the reaction Sc(acac)3* → Sc(acac)2* + acac* on Al/Sc-terminated Al3Sc(111) precovered with 2.5 CH3CH(CH2)CH3 per nm² (2.03 nm² cell, acac: acetylacetonate) was studied in harmonic transition-state theory on r²SCAN+rVV10//rev-vdW-DF2 (remark: the same calculation in rev-vdW-DF2 missed its lab check on clean surfaces' barriers; the layer rearranges into a higher form than its reference, and a lower one may exist; no saddle, and the path may rise further; may be too fast, as any rise to the separated fragments isn't counted), where its log10 k_fwd (s⁻¹) at 200 °C equals -9.3, its log10 k_fwd (s⁻¹) at 300 °C equals -5.3, its log10 k_fwd (s⁻¹) at 400 °C equals -2.5 and its base-10 logarithm of the reaction probability per incident gas molecule at 300 °C, if not blocked by the layer equals -6.5.
Within harmonic transition-state theory on r²SCAN+rVV10//rev-vdW-DF2, Rh(C2H4)2* → Rh(C2H4)* + C2H4* on Al(CH3)-precovered (4.0 nm⁻²) Al/Rh-terminated RhAl(110) (1.01 nm² surface supercell) (remark: the same calculation in rev-vdW-DF2 missed its lab check on clean surfaces' barriers; an adsorbed state may be short-lived) is found to have a log10 k_fwd (s⁻¹) at 200 °C of 6.6, a log10 k_fwd (s⁻¹) at 300 °C of 8.1 and a log10 k_fwd (s⁻¹) at 400 °C of 9.1.
Ti5Si3(0001), Si/Ti-terminated: CO* → C* + O* was studied in harmonic transition-state theory on rev-vdW-DF2 (remark: this method missed its lab check on barriers; the program warned about an electronic state), where its log10 k_fwd (s⁻¹) at 200 °C equals 3.5, its log10 k_fwd (s⁻¹) at 300 °C equals 5.2, its log10 k_fwd (s⁻¹) at 400 °C equals 6.4 and its log10 γ at 300 °C, γ = reaction probability per gas-surface collision equals 0.0.
the reaction N2O* → NO* + N* on Mo(110) precovered with 1.7 PhEt per nm² (1.75 nm² cell, PhEt: ethylbenzene) was studied in harmonic transition-state theory on optB88-vdW//rev-vdW-DF2 (remark: the same calculation in rev-vdW-DF2 missed its lab check on clean surfaces' barriers; it may split as it lands; the search may have missed a lower arrangement of the layer), where its log10 k_fwd (s⁻¹) at 200 °C equals 8.3, its log10 k_fwd (s⁻¹) at 300 °C equals 9.1 and its log10 k_fwd (s⁻¹) at 400 °C equals 9.8.
Within harmonic transition-state theory on optB88-vdW//rev-vdW-DF2, the reaction SiH2I2* → SiH2I* + I* on Si-terminated tetragonal MoSi2(112) precovered with 6.5 Br per nm² (1.24 nm² cell) (remark: the same calculation in rev-vdW-DF2 missed its lab check on clean surfaces' barriers; the surface itself rearranges; the layer has a lower arrangement that the search missed; the barrier may be too high, as the path starts above the reactants' lowest state; the layer rearranges into a higher form than its reference, and a lower one may exist) is found to have a log10 k_fwd (s⁻¹) at 200 °C of -11.0, a log10 k_fwd (s⁻¹) at 300 °C of -7.0 and a log10 k_fwd (s⁻¹) at 400 °C of -4.1.
N–O bond cleavage in adsorbed NO, leaving N* and O*, on Ni2Al3(10-11) with Al termination was studied in harmonic transition-state theory on RPBE//rev-vdW-DF2, where its log10 k_fwd (s⁻¹) at 200 °C equals 12.8, its log10 k_fwd (s⁻¹) at 300 °C equals 12.9, its log10 k_fwd (s⁻¹) at 400 °C equals 12.9 and its log10 of the site-normalized backward rate constant in s⁻¹ at unit coverages, 300 °C equals -17.2.
Within harmonic transition-state theory on rev-vdW-DF2, HI* → H* + I* on CO-precovered Rh(111) (9.9 CO/nm²) (1.01 nm² surface supercell) (remark: this method missed its lab check on clean surfaces' barriers; the layer rearranges into a higher form than its reference, and a lower one may exist) is found to have a log10 k_fwd (s⁻¹) at 200 °C of 6.6, a log10 k_fwd (s⁻¹) at 300 °C of 7.7 and a log10 k_fwd (s⁻¹) at 400 °C of 8.4.
Within harmonic transition-state theory on RPBE//rev-vdW-DF2, the reaction Ru(dmbd)(CO)3* → Ru(CH3C(CH)C(CH2)CH3)(CO)3* + H* on Ru(10-15) (dmbd: 2,3-dimethylbutadiene) (remark: it probably has a faster way to split) is found to have a log10 k_fwd (s⁻¹) at 200 °C of 8.2, a log10 k_fwd (s⁻¹) at 300 °C of 9.1, a log10 k_fwd (s⁻¹) at 400 °C of 9.8, a log10 of the site-normalized backward rate constant in s⁻¹ at unit coverages, 300 °C of -1.2 and a log10 γ at 300 °C, γ = reaction probability per gas-surface collision of 0.0.
H abstraction from Ru(CH3CH(CH2)CH3)Cl(CO)3* yielding Ru(CH3C(CH2)CH3)Cl(CO)3* + H* on Al/Ru-terminated RuAl(110) was studied in harmonic transition-state theory on optB88-vdW//rev-vdW-DF2 (remark: the same calculation in rev-vdW-DF2 missed its lab check on barriers; a ligand is bound by another atom than usual), where its log10 k_fwd (s⁻¹) at 200 °C equals 1.3, its log10 k_fwd (s⁻¹) at 300 °C equals 3.3, its log10 k_fwd (s⁻¹) at 400 °C equals 4.7 and its log10 of the site-normalized backward rate constant in s⁻¹ at unit coverages, 300 °C equals -2.2.
Within harmonic transition-state theory on RPBE//rev-vdW-DF2, the Si2Cl6* → SiCl2SiCl3* + Cl* step on Si-terminated C54-TiSi2(111) at an Cl precoverage of 8.8 nm⁻² (1.36 nm² surface supercell) (remark: the surface itself rearranges; the layer rearranges into a lower form than its reference; the layer has a lower arrangement that the search missed; counts from the reactant's rearranged layer; the search may have missed a lower arrangement of the layer; may include a further rebuilding of the surface; may be too fast, as any rise to the separated fragments isn't counted; the reactant is unbound in this method, so this means little) is found to have a log10 k_fwd (s⁻¹) at 200 °C of -20.1, a log10 k_fwd (s⁻¹) at 300 °C of -14.4 and a log10 k_fwd (s⁻¹) at 400 °C of -10.4.
Within harmonic transition-state theory on rev-vdW-DF2, the reaction Al(C2H5)3* → Al(C2H5)2* + C2H5* on Al-terminated θ-CuAl2(001) precovered with 2.2 Me-amd per nm² (1.83 nm² cell, Me-amd: N,N'-dimethylacetamidinate) (remark: this method missed its lab check on clean surfaces' barriers; the surface itself rearranges; the layer has a lower arrangement that the search missed; the barrier may be too high, as the path starts above the reactants' lowest state; the saddle has no imaginary mode on a rigid slab; the layer rearranges into a higher form than its reference, and a lower one may exist; may be too fast, as any rise to the separated fragments isn't counted) is found to have a log10 k_fwd (s⁻¹) at 200 °C of 4.7, a log10 k_fwd (s⁻¹) at 300 °C of 5.7 and a log10 k_fwd (s⁻¹) at 400 °C of 6.5.
Within harmonic transition-state theory on rev-vdW-DF2, the decomposition of adsorbed SiH2Br2 to adsorbed SiH2Br and adsorbed Br on silicon-terminated HfSi(210) (indexed with b < c < a) (remark: this method missed its lab check on barriers; it probably has a faster way to split) is found to have a log10 k_fwd (s⁻¹) at 200 °C of 10.0, a log10 k_fwd (s⁻¹) at 300 °C of 10.4, a log10 k_fwd (s⁻¹) at 400 °C of 10.7, a log10 of the site-normalized backward rate constant in s⁻¹ at unit coverages, 300 °C of 5.6 and a log10 γ at 300 °C, γ = reaction probability per gas-surface collision of 0.0.
the reaction ZrCpCl* → ZrCl* + (Cp)* on Al-terminated D023-ZrAl3(110) was studied in harmonic transition-state theory on RPBE//rev-vdW-DF2 (remark: a much lower path may exist; DFT didn't follow the whole path), where its log10 k_fwd (s⁻¹) at 200 °C equals -2.5, its log10 k_fwd (s⁻¹) at 300 °C equals 0.4, its log10 k_fwd (s⁻¹) at 400 °C equals 2.3 and its log10 of the site-normalized backward rate constant in s⁻¹ at unit coverages, 300 °C equals 7.5.
cyclo[C(CH)CCCHCH(O)]* + O* → cyclo[C(CH)CCCCH(O)]* + OH* on Ir(100) was studied in harmonic transition-state theory on r²SCAN+rVV10//rev-vdW-DF2 (remark: the same calculation in rev-vdW-DF2 missed its lab check on barriers), where its log10 of the forward rate constant in s⁻¹ at 200 °C, per site at unit coverages equals -1.4, its log10 of the forward rate constant in s⁻¹ at 300 °C, per site at unit coverages equals 1.0, its log10 of the forward rate constant in s⁻¹ at 400 °C, per site at unit coverages equals 2.8 and its log10 of the site-normalized backward rate constant in s⁻¹ at unit coverages, 300 °C equals 3.5.
the reaction Hf(MeCp)2* + H* → Hf(MeCp)* + MeCpH* on Hf/N-terminated HfN(100) (MeCpH: 1-methylcyclopentadiene) was studied in harmonic transition-state theory on rev-vdW-DF2 (remark: this method missed its lab check on barriers; only an estimate, as no saddle converged), where its log10 of the forward rate constant in s⁻¹ at 200 °C, per site at unit coverages equals -4.5, its log10 of the forward rate constant in s⁻¹ at 300 °C, per site at unit coverages equals -1.4, its log10 of the forward rate constant in s⁻¹ at 400 °C, per site at unit coverages equals 0.8 and its log10 of the site-normalized backward rate constant in s⁻¹ at unit coverages, 300 °C equals 6.9.
Within harmonic transition-state theory on rev-vdW-DF2, H atom transfer from adsorbed MoO(OH)Cl2 to the Si-terminated Mo5Si3(110) surface, leaving MoO2Cl2* (remark: this method missed its lab check on barriers; a bond is so stretched that an adsorbate may be little more than its pieces) is found to have a log10 k_fwd (s⁻¹) at 200 °C of -0.1, a log10 k_fwd (s⁻¹) at 300 °C of 2.2 and a log10 k_fwd (s⁻¹) at 400 °C of 3.9.
Within harmonic transition-state theory on optB88-vdW//rev-vdW-DF2, the reaction Si3H8* → SiH3SiHSiH3* + H* on Co/Si-terminated CoSi(100) precovered with 4.3 PF3 per nm² (1.17 nm² cell) (remark: the same calculation in rev-vdW-DF2 missed its lab check on clean surfaces' barriers; further bonds break past the saddle) is found to have a log10 k_fwd (s⁻¹) at 200 °C of -3.1, a log10 k_fwd (s⁻¹) at 300 °C of -0.5, a log10 k_fwd (s⁻¹) at 400 °C of 1.3 and a base-10 logarithm of the reaction probability per incident gas molecule at 300 °C, if not blocked by the layer of -7.7.
the reaction WO(C2H4)Cl3* → WOCl3* + C2H4* on W(110) was studied in harmonic transition-state theory on optB88-vdW//rev-vdW-DF2 (remark: the same calculation in rev-vdW-DF2 missed its lab check on barriers; only an estimate, as no saddle converged), where its log10 k_fwd (s⁻¹) at 300 °C equals 5.5, its log10 k_fwd (s⁻¹) at 400 °C equals 6.7 and its log10 of the site-normalized backward rate constant in s⁻¹ at unit coverages, 300 °C equals -2.1.
Within harmonic transition-state theory on optB88-vdW//rev-vdW-DF2, the reaction Si3H8* → SiH3SiH2* + SiH3* on Si-terminated NiSi2(111) precovered with 5.2 CH2CHCH2 per nm² (1.15 nm² cell) (remark: the same calculation in rev-vdW-DF2 missed its lab check on clean surfaces' barriers; the surface itself rearranges; the layer has a lower arrangement that the search missed; the search may have missed a lower arrangement of the layer; no saddle, and the path may rise further) is found to have a log10 k_fwd (s⁻¹) at 200 °C of -16.6, a log10 k_fwd (s⁻¹) at 300 °C of -11.1 and a log10 k_fwd (s⁻¹) at 400 °C of -7.3.
the reaction Al(N(CH3)2)(Me-amd)* → Al(Me-amd)* + N(CH3)2* on Al-terminated NiAl(100) (Me-amd: N,N'-dimethylacetamidinate) was studied in harmonic transition-state theory on r²SCAN+rVV10//rev-vdW-DF2 (remark: the same calculation in rev-vdW-DF2 missed its lab check on barriers), where its log10 k_fwd (s⁻¹) at 200 °C equals 1.9, its log10 k_fwd (s⁻¹) at 300 °C equals 3.9, its log10 k_fwd (s⁻¹) at 400 °C equals 5.4 and its log10 of the site-normalized backward rate constant in s⁻¹ at unit coverages, 300 °C equals 2.0.
Within harmonic transition-state theory on RPBE//rev-vdW-DF2, HCN(ads) → CN(ads) + H(ads) on the Pt(111) surface is found to have a log10 k_fwd (s⁻¹) at 200 °C of 3.2, a log10 k_fwd (s⁻¹) at 300 °C of 5.0, a log10 k_fwd (s⁻¹) at 400 °C of 6.3, a log10 of the site-normalized backward rate constant in s⁻¹ at unit coverages, 300 °C of 5.4 and a log10 γ at 300 °C, γ = reaction probability per gas-surface collision of -7.8.
the reaction Ir(CH2CHCH2)(CH2CCH2)* → Ir(CH2CHCH2)* + CH2CCH2* on Si-terminated IrSi(011) (axes b < a < c) precovered with 15.3 Si per nm² (1.57 nm² surface supercell) was studied in harmonic transition-state theory on rev-vdW-DF2 (remark: this method missed its lab check on clean surfaces' barriers; the surface itself rearranges; the saddle has no imaginary mode on a rigid slab; the layer is metastable; the saddle is mainly another motion than the bond's breaking), where its log10 k_fwd (s⁻¹) at 200 °C equals 1.8, its log10 k_fwd (s⁻¹) at 300 °C equals 3.8 and its log10 k_fwd (s⁻¹) at 400 °C equals 5.1.
Within harmonic transition-state theory on optB88-vdW//rev-vdW-DF2, the surface reaction Mo(HCl)(NH)(ads) → Mo(NH)(ads) + HCl(ads) on Mo/N-terminated β-Mo2N(001) (remark: the same calculation in rev-vdW-DF2 missed its lab check on barriers) is found to have a log10 k_fwd (s⁻¹) at 200 °C of 9.2, a log10 k_fwd (s⁻¹) at 300 °C of 9.7 and a log10 k_fwd (s⁻¹) at 400 °C of 10.2.
CH3N(CH2)CH3* → CH3N(CH2)CH2* + H* on Al/Cu-terminated η2-CuAl(001) (axes b < c < a) was studied in harmonic transition-state theory on RPBE//rev-vdW-DF2, where its log10 k_fwd (s⁻¹) at 200 °C equals -2.0, its log10 k_fwd (s⁻¹) at 300 °C equals 0.6, its log10 k_fwd (s⁻¹) at 400 °C equals 2.4 and its log10 of the site-normalized backward rate constant in s⁻¹ at unit coverages, 300 °C equals 0.5.
Within harmonic transition-state theory on optB88-vdW//rev-vdW-DF2, the reaction CH3C(C)NCCHN* → CH3C(C)NC* + HCN* on Al/Co-terminated CoAl(110) precovered with 2.2 I per nm² (0.91 nm² surface supercell) (remark: the same calculation in rev-vdW-DF2 missed its lab check on clean surfaces' barriers; the barrier may be too high, as the path starts above the reactants' lowest state; the program warned about an electronic state) is found to have a log10 k_fwd (s⁻¹) at 200 °C of -0.7, a log10 k_fwd (s⁻¹) at 300 °C of 1.9, a log10 k_fwd (s⁻¹) at 400 °C of 3.8 and a log10 of the site-normalized backward rate constant in s⁻¹ at unit coverages, 300 °C of -3.6.
the surface reaction CH3CCHC(CH2)O_ads → CH2CCHC(CH2)O_ads + H_ads on NiSi(010) terminated by both Ni and Si atoms (axis convention b < a < c) was studied in harmonic transition-state theory on RPBE//rev-vdW-DF2, where its log10 k_fwd (s⁻¹) at 200 °C equals 2.4, its log10 k_fwd (s⁻¹) at 300 °C equals 4.2, its log10 k_fwd (s⁻¹) at 400 °C equals 5.4 and its log10 of the site-normalized backward rate constant in s⁻¹ at unit coverages, 300 °C equals 6.0.
Within harmonic transition-state theory on optB88-vdW//rev-vdW-DF2, Si3H8_ad → SiH3SiH2_ad + SiH3_ad on Br-precovered TaSi2(10-12) (Si-term., 7.9 Br_ad/nm²) (1.53 nm² surface supercell) (remark: the same calculation in rev-vdW-DF2 missed its lab check on clean surfaces' barriers; the surface itself rearranges; an adsorbed state may be short-lived; it may split as it lands; the layer has a lower arrangement that the search missed; the layer rearranges into a higher form than its reference, and a lower one may exist; may include a further rebuilding of the surface; only an estimate, as no saddle converged) is found to have a log10 k_fwd (s⁻¹) at 200 °C of -19.0, a log10 k_fwd (s⁻¹) at 300 °C of -13.9 and a log10 k_fwd (s⁻¹) at 400 °C of -10.3.
Within harmonic transition-state theory on optB88-vdW//rev-vdW-DF2, Si3H8_ad → SiH3SiH2_ad + SiH3_ad on I-precovered NbSi2(10-12) (Si-term., 5.2 I_ad/nm²) (1.53 nm² surface supercell) (remark: the same calculation in rev-vdW-DF2 missed its lab check on clean surfaces' barriers; an adsorbed state may be short-lived; DFT didn't follow the whole path) is found to have a log10 k_fwd (s⁻¹) at 200 °C of 0.6, a log10 k_fwd (s⁻¹) at 300 °C of 2.5 and a log10 k_fwd (s⁻¹) at 400 °C of 3.8.
the elementary step SiH3CH3* → CH3* + SiH3* on the Si-terminated tetragonal WSi2(112) slab bearing 14.5 additional Si adatoms per nm² (1.24 nm² surface supercell) was studied in harmonic transition-state theory on RPBE//rev-vdW-DF2 (remark: the surface itself rearranges; the layer rearranges into a lower form than its reference; an adsorbed state may be short-lived; the search may have missed a lower arrangement of the layer), where its log10 k_fwd (s⁻¹) at 200 °C equals -8.4, its log10 k_fwd (s⁻¹) at 300 °C equals -4.9 and its log10 k_fwd (s⁻¹) at 400 °C equals -2.4.
Within harmonic transition-state theory on RPBE//rev-vdW-DF2, the surface reaction SiH3N(CH3)2* ⟶ SiH2N(CH3)2* + H* over Si-terminated MnP-type RhSi (011) (b < a < c) bearing 12.6 Si per nm² of precoverage (1.58 nm² surface supercell) (remark: the search may have missed a lower arrangement of the layer; may be too fast, as any rise to the separated fragments isn't counted; the reactant is unbound in this method, so this means little) is found to have a log10 k_fwd (s⁻¹) at 200 °C of 7.6, a log10 k_fwd (s⁻¹) at 300 °C of 8.3 and a log10 k_fwd (s⁻¹) at 400 °C of 8.9.